1. C14H20Co3N22O10 (#2): r2SCAN+rVV10 atomic volume 10.7 Å3/atom
2. HfTi2Se (Cmcm): r²SCAN Drude plasma energy ħΩ_p 2.41 eV, RMS Fermi velocity 2.60 ×10⁵ m/s, figure of merit ρ0λ 24.1 ×10⁻¹⁶ Ω m², lowest Drude plasma frequency 2.27 eV, largest principal plasma frequency 2.57 eV, ρ × λ (best axis) 23.4 ×10⁻¹⁶ Ω m²
3. Ca3 Rh2 Zn9 (#71): r²SCAN hyperbolic spectral bandwidth Δ(ħω) 0.00 eV, avg. Im ε_inter for λ from 800 to 2500 nm 48
4. CsMn(PO4)2 (C2/m): r2SCAN+U Mn quadrupolar coupling magnitude 13.2 MHz, position of the highest-frequency peak in the manganese NQR spectrum 3.49 MHz, principal component of the electric field gradient at the phosphorus site -2.95 ×10²¹ V/m², P quadrupolar asymmetry parameter ηQ 0.16